the study of adsorption in HSE06+D4 (starting from r2SCAN's structures) predicts that the (012) surface of CoNi3Si4 (space group P21/m) has a HSE06+D4 adsorption energy of hydrogen of -0.76 eV, a HSE06+D4 adsorption energy of sulfur of -1.56 eV and a HSE06+D4 adsorption energy difference (H minus S) of 0.81 eV.